DFT-r2SCAN gives an O atom (bonded to 2 In and 2 Zn; 2.78 Å from the defect) at an O vacancy with one H 3.3 Å away (charge -1; as H on metal; the missing O was bonded to 3 In and 1 Zn; the metals nearest to the vacant site are In at 1.8 Å, In at 1.9 Å, In at 2.0 Å, In at 3.4 Å and In at 3.5 Å) in a-InZnO (In:Zn = 2:1) (remark: not checked against measurements; a learned potential made the glass; metals trap two of the electrons, and in HSE06 such forms are almost never as stable as charge +1; without the cell's charged background, about 0.2 eV higher per unit of positive charge; with the core hole its sign may differ) an initial-state contribution to the O 1s binding energy shift from the average over O atoms in the defect-free film of 0.15 eV and an O 1s binding energy shift in the initial-state approximation, relative to the same atom without the defect of 0.27 eV.
dielectric-dependent range-separated hybrid r2SCAN predicts that O adsorbed on free-standing single-layer SnO (remark: the adatom has sunk in, nearly as a split interstitial; such values missed their lab check) has a (2+/0) transition level above the valence band of 1.41 eV, a (2+/0) transition level below the conduction band of 4.21 eV and a defect level ε(+2/0) with respect to the vacuum level of -5.65 eV.
r2SCAN+rVV10 gives an orthorhombic (Pca2_1) Hf0.5Zr0.5O2(001) ferroelectric capacitor with Mo(110) electrodes at zero bias (8 cation planes thick, ordered alloy, bcc Mo strained to fit the film, abrupt single-domain model, polarization counted from cubic fluorite, with V in place of all the outermost cations and 1/2 O added for each outermost cation at its top interface, polarized toward the top interface, at the interface that the polarization points toward) (remark: not checked against measurements; the film reconstructed here) a 2D density of O(film)···Mo(electrode) close contacts of 22.7 per nm², a shortest contact distance between film O and electrode Mo atoms of 2.04 Å, an avg. contact length, film O to electrode Mo of 2.15 Å, a 2D density of V(film)···Mo(electrode) close contacts of 22.7 per nm², a shortest contact distance between film V and electrode Mo atoms of 2.61 Å and an interatomic distance averaged over V(film)···Mo(electrode) contacts of 3.01 Å.
harmonic transition-state theory on RPBE//rev-vdW-DF2 predicts that splitting of SiHCl3* into SiHCl2* and Cl* on Si-terminated RhSi(011) in the MnP structure type, indexed with b < a < c, precovered by 12.6 Si per square nanometre (periodic surface cell of 1.58 square nanometres) (remark: the search may have missed a lower arrangement of the layer; the saddle is mainly another motion than the bond's breaking; the reactant is unbound in this method, so this means little) has a base-10 logarithm of the forward reaction rate constant in s⁻¹ at 200 °C of 4.3, a base-10 logarithm of the forward reaction rate constant in s⁻¹ at 300 °C of 5.7 and a base-10 logarithm of the forward reaction rate constant in s⁻¹ at 400 °C of 6.7.
DFT-HSE06 gives a Mo_{i} center in 4H-SiC [P63mc] (4H polytype, charge +3, spin 3/2, about C3v symmetry, nucleus: C with 4 Si at 1.88 to 2.06 Å and 1 Mo at 2.11 Å, 2.11 Å from the atom with the most spin, mean of 3 alike) (remark: the ground state is unsure) a ¹³C Fermi contact term a of 1.87 MHz, an axial component b of the carbon-13 hyperfine tensor (A∥ = a + 2b) of -3.11 MHz, a Voronoi atomic spin population ρ of 0.219 electrons, a s contribution to the site's PAW-sphere spin magnetisation of 0.004 electrons and a local p-channel spin population (PAW-sphere projection) of 0.105 electrons.
DFT-r2SCAN gives an additional He atom in a-Ti37Al27C36 (mean over sampled cells, zero-point vibrations neglected) (remark: not checked against measurements; a cell of the glass isn't fully settled; the settled glass's own saddles weren't calculated, which makes the barrier unsure; for H in metallic glasses such barriers are mostly above the measured ones; a learned potential made the glass) an EP per atom, from He gas of 2.81 eV.
LAK on r2SCAN geometries gives a Zn atom (bonded to 4 O and 1 H; to 5 O without the defect; 1.88 Å from the defect) at an O vacancy with one H 3.5 Å away (charge -1; as H on metal; the missing O was bonded to 1 Ga and 3 Zn; the metals nearest to the vacant site are Zn at 1.5 Å, Ga at 1.7 Å, Zn at 2.0 Å, In at 3.3 Å and Ga at 3.5 Å) in amorphous In-Ga-Zn oxide (In:Ga:Zn = 3:2:1) (remark: such values missed their lab check; a learned potential made the glass; metals trap two of the electrons, and in HSE06 such forms are almost never as stable as charge +1) a C_Q(⁶⁷Zn) of -14.1 MHz.
HSE06 on r2SCAN geometries gives an O atom (bonded to 4 In at 2.06 to 2.26 Å) in a-InGaO (In:Ga = 3:1) (defect-free, melt-quenched sample 7) (remark: such values missed their lab check; a learned potential made the glass) a nuclear quadrupole coupling constant C_Q of ¹⁷O of 2.52 MHz.
r2SCAN+rVV10 predicts that Cl substituting for Si at the coincidence interface of B20 CoSi(001) with two sheets of graphene (one solute atom per 0.77 nm², matched at 4:15 surface cells, rotated by 15°, graphene strained by 0.8% and -3%) (remark: not checked against measurements; an idealized interface, with no sites tried inside the graphene; r2SCAN probably overstates its magnetism; may not be fully relaxed; the host has moments that may be an artifact; the interface was relaxed in a higher electronic state) has a free-surface segregation energy from a substitutional site in bulk CoSi (negative if bound), solute on the CoSi fracture surface of -5.29 eV.
DFT-r2SCAN predicts that Sn_Ga-substituted α-Ga2O3 (R-3c) at an Sn fraction of 1.56% on the Ga site, 6.5×10²⁰ cm⁻³ (neutral dopants in a periodic supercell, undoped r2SCAN lattice parameters, without SOC) (remark: the same calculation in HSE06 missed its lab check) has a theoretical change in Eg on adding as many electrons to the undoped host in jellium of -0.009 eV, a conductivity effective mass of the undoped host with an equal electron concentration in jellium of 0.373 mₑ and an unscreened plasma energy Ep of the undoped host with an equal conduction-electron density on a uniform positive background of 1.55 eV.
r2SCAN with half a core hole gives an O atom (neighbours Ga at 1.81 Å (which has 4 O), Zn at 1.83 Å (3 O), Zn at 1.96 Å (4 O); 2.87 Å from the defect) at an O vacancy (charge +2; the missing O was bonded to 1 In, 1 Ga and 1 Zn; nearest metals Zn at 2.4 Å, Ga at 2.8 Å, In at 2.9 Å, Ga at 3.1 Å and Ga at 3.2 Å) in amorphous In-Ga-Zn oxide (In:Ga:Zn = 1:2:1) (1 eV broadening, energy scale calibrated to ZnO's measured peak) (remark: such values missed their lab check; a learned potential made the glass) an oxygen K-edge photoabsorption onset (defined by σ reaching 0.25 Mb) of 531.99 eV, an O K-edge XAS intensity-weighted average energy (IWAE, 528–548 eV) of 538.80 eV, a 1st peak energy in O K-XANES (of 3 peaks) of 535.4 eV, a photon energy of O K-edge absorption peak 2 of 3 of 538.4 eV and an oxygen K-edge NEXAFS peak position (3rd peak out of 3) of 543.5 eV.
HSE06//r2SCAN+rVV10 gives the reaction 1/2 O2(g) → O(surface) on Ge(111) with 1 ML on-top Cl (one per top Ge) and 0.8 O/nm² adsorbed (in-plane supercell area: 1.25 nm2) (remark: r2SCAN+rVV10 missed its lab check on metals; a rebuilt layer, which a real surface needn't reach) a mean differential reaction energy over the range from zero to this coverage of -1.31 eV.